r²SCAN+D3(BJ) run on HgAlInS2Se2 [C2], neutral V_Hg center, 35-atom cell finished: calculated max. energy gap near EF = 1.440 eV, calculated HOMO-LUMO gap = 0.000 eV
r²SCAN+D3(BJ)-ATM run on Al4Se3S [P3m1] finished: calculated max. energy gap near EF = 1.525 eV, calculated HOMO-LUMO gap = 1.525 eV
DFT-r2SCAN run on In2Ga3P5 [Cm], As_P center (next to 4 Ga), 1 in 15 finished: calculated max. energy gap near EF = 1.282 eV, calculated HOMO-LUMO gap = 1.282 eV; vs expt.: Ga0.6In0.4P (alloy, F-43m): band gap = 1.85 eV (approximate, 30-35 nm film made by In ion implantation into GaP(111) and annealing)
DFT-r2SCAN run on SiGe [I-4m2] finished: calculated max. energy gap near EF = 0.694 eV, calculated HOMO-LUMO gap = 0.694 eV; vs expt.: Si0.5Ge0.5 (alloy, amorphous): optical gap = 1.43 eV (film, hydrogenated a-Si,Ge:H, about 50 at.% Ge, magnetron sputtered, Tauc plot)
DFT (LDA) run on La2GaAlO6 [C2/m] finished: calculated max. energy gap near EF = 3.875 eV, calculated HOMO-LUMO gap = 3.875 eV
HSE06@PBE run on ilmenite-type ZnGeO3 [R-3] finished: calculated max. energy gap near EF = 4.243 eV, calculated HOMO-LUMO gap = 4.243 eV
HSEsol run on InAlPAs [R3m], neutral V_In center, 28-atom cell finished: calculated max. energy gap near EF = 0.592 eV, calculated HOMO-LUMO gap = 0.000 eV, total magnetization of the cell = 1 μB, maximum spin magnetic moment on a single atom = 0.108 μB
GFN1-xTB (tight binding) run on WMoS3Se [P3m1] finished: calculated max. energy gap near EF = 0.700 eV, calculated HOMO-LUMO gap = 0.700 eV